[DD-PBE0 on HSE06 geometries] B4 ZnO, P-on-O substitution, charge 0, spin 1/2, about C1 symmetry, nucleus: Zn with 3 O at 1.94 to 1.97 Å and 1 P at 2.27 Å, 2.27 Å from the atom with the most spin: ⁶⁷Zn quadrupolar coupling constant C_Q = 11.5 MHz, Voronoi spin population of the atom = 0.057 electrons